DFT results

Within HISS, a C_O-Hᵢ pair in ordered Hf₀.₅Zr₀.₅O₂ (Pc, no. 7) (O site, 2 Hf + 2 Zr neighbours at a mean 2.19 Å, net moment 1 μB at charge -2 and 0 μB at charge -3, metastable form at charge -2) (remark: one charge is never the lowest (negative U); such values missed their lab check) is found to have an Eem^vert (e⁻ capture, initial q = -2) of 1.78 eV and a vertical optical ionization energy, electron to the conduction band, initial charge state -3 of 3.87 eV.
Within r2SCAN, In on Ga's site next to interstitial N in wurtzite GaN (P63mc) (net spin 1 μB at charge +2 and 2 μB at charge +1) (remark: the pair isn't bound at some charges; one charge would lose its carrier to a band; such energies were too low in their lab check) is found to have an Eem^vert (e⁻ capture, initial q = +2) of 1.62 eV and a vertical photoionization energy for hole emission from charge state +2 of 0.75 eV.
Within HISS, a B_C-Mg_Si pair in 4H-carborundum (Si at the h site, C at the k site, total moment 2 μB for q = +1 and 1 μB for q = 0, metastable geometry for q = +1) (remark: one charge is never the lowest (negative U); such values missed their lab check) is found to have an Eem^vert (e⁻ capture, initial q = +1) of 2.80 eV, a vertical optical ionization energy, electron to the conduction band, initial charge state 0 of 3.61 eV, a vertical luminescence energy for valence-band hole capture, initial defect charge 0 of 0.08 eV and a vertical photoionization energy for hole emission from charge state +1 of 0.88 eV.
Within r2SCAN, a Si_Hf-v_O pair in monoclinic hafnium dioxide (P2₁/c, no. 14) (O site, CN = 3 (Hf), d_avg = 2.08 Å, M = 1 μB (q = +1), 0 μB (q = 0), metastable at q = 0) (remark: one charge is never the lowest (negative U); the host also self-traps holes; such energies were too low in their lab check) is found to have a vertical luminescence energy for valence-band hole capture, initial defect charge 0 of 2.04 eV.
Sc_Sn in rutile stannic oxide (P4₂/mnm, no. 136) (net spin moment: 1 μB for charge 0, 0 μB for charge -1) was studied in HISS (remark: such values missed their lab check), where its Eem^vert (e⁻ capture, initial q = 0) equals 1.36 eV and its vertical photoionization energy for hole emission from charge state 0 equals 2.69 eV.
B on Si's site next to interstitial Mn in diamond cubic Si (Fd-3m) (net spin 5 μB at charge +1 and 4 μB at charge 0) was studied in DD-r2SCAN (remark: such values missed their lab check), where its Eem^vert (e⁻ capture, initial q = +1) equals 0.40 eV, its vertical optical ionization energy, electron to the conduction band, initial charge state 0 equals 0.55 eV, its vertical luminescence energy for valence-band hole capture, initial defect charge 0 equals 0.60 eV and its vertical photoionization energy for hole emission from charge state +1 equals 0.75 eV.
Cl_P in cubic gallium(III) phosphide (net spin moment: 1 μB for charge +1, 0 μB for charge 0) was studied in DD-r2SCAN (remark: one charge is never the lowest (negative U); such values missed their lab check), where its Eem^vert (e⁻ capture, initial q = +1) equals 0.31 eV and its vertical photoionization energy for hole emission from charge state +1 equals 2.04 eV.
Within DD-r2SCAN, a Zr_Si-Oᵢ pair in alpha-quartz silicon dioxide (net spin moment: 2 μB for charge +2, 1 μB for charge +1) (remark: it has rearranged away from the named sites; such values missed their lab check) is found to have an Eem^vert (e⁻ capture, initial q = +2) of 5.89 eV and a vertical photoionization energy for hole emission from charge state +2 of 4.69 eV.
Within DD-r2SCAN, Re_Ti in tetragonal strontium titanium oxide (net spin moment: 0 μB for charge +3, 1 μB for charge +2) (remark: depends on the cell's size; may include a distortion of the host itself; such values missed their lab check) is found to have an Eem^vert (e⁻ capture, initial q = +3) of 0.61 eV, a vertical optical ionization energy, electron to the conduction band, initial charge state +2 of 2.50 eV, a vertical luminescence energy for valence-band hole capture, initial defect charge +2 of 1.25 eV and a vertical photoionization energy for hole emission from charge state +3 of 3.14 eV.
Sr_Zr in monoclinic zirconium oxide (P2₁/c, no. 14) (spin-polarized, total moment 2 μB at charge state +2 and 1 μB at charge state +1, not the lowest-energy structure but a metastable one at charge state +1) was studied in HISS (remark: the same atoms are lower as another defect; such values missed their lab check), where its Eem^vert (e⁻ capture, initial q = +2) equals 3.73 eV.
Within HSE06, Ti_Zn in zinc blende ZnSe (net spin moment: 0 μB for charge +2, 1 μB for charge +1) (remark: such energies were too low in their lab check) is found to have an Eem^vert (e⁻ capture, initial q = +2) of 1.72 eV and a vertical photoionization energy for hole emission from charge state +2 of 0.70 eV.
Within HSE06, Rh_Ga in zinc blende gallium(III) arsenide (net spin moment: 0 μB for charge +2, 1 μB for charge +1) (remark: one charge would lose its carrier to a band; such energies were too low in their lab check) is found to have an Eem^vert (e⁻ capture, initial q = +2) of 1.20 eV and a vertical photoionization energy for hole emission from charge state +2 of 0.15 eV.